At the DFT-HSE06 level, monoclinic Bi2 F8 Fe1 (C2/m, No. 12) shows a volume of 15 Å³ per atom.
At the PET-OMat-S+D3(BJ) (machine-learned potential) level, monoclinic Fe5 Ge1 Ru1 Si2 Ti3 (Cm, No. 8) shows a volume of 12 Å³ per atom.
At the DFT-PBEsol level, hexagonal As2 Ba3 Sb1 (P-62m, No. 189) shows a volume of 37 Å³ per atom.
According to r2SCAN+rVV10, cubic Fe1 Ti3 (Pm-3n, No. 223) has a volume of 15 Å³ per atom.
According to DFT-PBEsol, cubic Co3 Fe1 N4 (P-43m, No. 215) has a volume of 9 Å³ per atom.
At the r2SCAN+SOC level, orthorhombic B4 Hf1 Nb2 (Immm, No. 71) shows a volume of 11 Å³ per atom.
At the DFT-PBEsol level, Li4AlGa3Se8 (I-4m2) shows a volume of 23 Å³ per atom.
At the DFT-PBEsol level, tetragonal Co2 Fe1 Ga2 Hf1 Ir2 (P-4m2, No. 115) shows a volume of 13 Å³ per atom.